Calculated properties

harmonic transition-state theory on optB88-vdW//rev-vdW-DF2 run on decomposition of adsorbed CCN to adsorbed CN and adsorbed atomic carbon on Si-terminated NiSi2(111) (remark: the same calculation in rev-vdW-DF2 missed its lab check on barriers) finished: log10 of the rate constant of the forward reaction in s⁻¹ at 200 °C = -5.7, log10 of the rate constant of the forward reaction in s⁻¹ at 300 °C = -2.2, log10 of the rate constant of the forward reaction in s⁻¹ at 400 °C = 0.2, log10 of the reverse rate constant in s⁻¹ at 300 °C, per site at unit coverages = 4.8
HISS run on V_O + H near the interface of a-SiO2 on a-InGaZnO4 (model 2), distance from interface 2 into the amorphous InGaZnO4: 6.4 Å (remark: one site in one model; shallow levels aren't counted; the passivant doesn't stay bonded at the defect; includes a wider rearrangement of the stack) finished: thermodynamically stable charge state for all Fermi levels in the gap of amorphous InGaZnO4 = 3 e
rev-vdW-DF2 run on elementary step CH3CHC* + * → CH2CHC* + H* on Rh(111) (remark: not checked against measurements) finished: ΔrE for separately adsorbed species = 0.07 eV
ωB97M-V//ωB97X-D3(BJ) run on Se–Br bond cleavage on electron attachment to gas-phase SeBr giving Br⁻ and neutral Se (remark: not checked against measurements) finished: thermochemical threshold at 0 K = -1.00 eV
HISS run on interstitial O in amorphous In-Zn oxide (In:Zn = 1:1), at a site where it rests at charge 0 as a peroxide ion, with O bonded to Zn at 1.96 Å, In at 2.13 Å, and O bonded to Zn at 1.92 Å, In at 2.35 Å (remark: a learned potential made the glass; not checked against measurements, and a related check on crystals missed; one site in one model) finished: (2−/0) thermodynamic transition level below the conduction band edge = 1.05 eV, (2−/0) thermodynamic transition level above the valence band edge = 1.70 eV
r²SCAN run on amorphous GaZnO_x (Ga/Zn = 5/1), O atom (bonded to 1 Ga and 2 Zn; 2.85 Å from the defect) at an O vacancy holding one H (charge +1; as H on metal; the missing O was bonded to 3 Ga; nearest metals Ga at 1.8 Å, Ga at 2.0 Å, Ga at 2.0 Å, Zn at 3.2 Å and Ga at 3.4 Å) (remark: such values missed their lab check; a learned potential made the glass; includes a lasting rearrangement of the glass) finished: ¹⁷O quadrupolar coupling constant C_Q = 5.30 MHz, quadrupole asymmetry parameter η = 0.37
harmonic transition-state theory on rev-vdW-DF2 run on reaction Mo(N(CH3)2)4* → Mo(CH3NCH2)(N(CH3)2)3* + H* on Si-terminated tetragonal MoSi2(112) precovered with 15.7 Si per nm², 1.65 nm² surface supercell (remark: this method missed its lab check on clean surfaces' barriers; the barrier may be too high, as the path starts above the reactants' lowest state; the layer rearranges into a lower form than its reference; the search may have missed a lower arrangement of the layer; the layer is metastable; may be too fast, as any rise to the separated fragments isn't counted) finished: log10 of the reactive sticking probability at 300 °C = 0.0
r2SCAN+rVV10 with HSE06 band edges run on 2H-tungsten disulfide, strontium replacing tungsten (remark: not converged with the cell's size; a lower state may be missing; such peaks were too low in GaN) finished: PL peak position for radiative hole capture by the -2 charge state = 0.79 eV
transition-state theory on optB88-vdW//r2SCAN+rVV10 run on amorphous SiO2 with 4.1 OH per nm², reaction O-H* + RuCp2 → O-Ru(C5H5)* + CpH (RuCp2 = bis(cyclopentadienyl)ruthenium) at a full inhibitor layer of acetic acid (bound by AcOH + OH* → C2H3O2* + H2O; 3.4 per nm²), 1.45 nm² cell, gas at 10 Pa (remark: not checked against measurements; an unconfirmed saddle; one patch of a glass that a learned potential made; the slab has a lower form; with estimated vibrations) finished: Ea(from adsorbed state, 250 °C) in the Arrhenius rate law = 3.10 eV, decadic logarithm of the rate coefficient in s⁻¹ for reaction out of the adsorbed state at 250 °C = -18.3, log10(k_rev/s⁻¹) at 250 °C = 4.8, log10 of the fraction of impinging molecules that react at 250 °C = -27.4
PBEsol run on rutile tin dioxide, interstitial copper, in the lowest-energy configuration along its migration path (remark: not checked against measurements) finished: relaxation volume for q = +1, EF at the VBM = 10.7 Å3, trace of the relaxation volume tensor for q = +1, EF at the CBM = 19.3 Å3
PBEsol ΔSCF on r2SCAN+rVV10 geometries run on pristine (010) facet of Pnma NiSi (smallest lattice constant b), surface Ni atom (bonded to 5 Si, and to Ga of the adsorbate; 0.1 Å below the adsorbate-free surface's top heavy atom) beside intact adsorbed GaEt3, surface coverage 0.89 nm⁻² (remark: its lab check passed, but had no case like this; the thin slab distorts; the surface is metastable, as it has a lower form; partly dissociated, with a bond stretched by over 18%; its calibration, in a metal, may not carry over; at best metastable, as a reacted form is lower) finished: Ni 2p3/2 core-level binding energy (CLBE, Fermi-level reference, aligned to one measured peak) = 853.12 eV
rev-vdW-DF2 run on CH3N(CH3)CHC(CH3)O on Ni-terminated delta-Ni2Si(100) (axes b < a < c) (remark: this method missed its lab check) finished: E_form using CH4, H2O, NH3 and H2 gases as references = 3.65 eV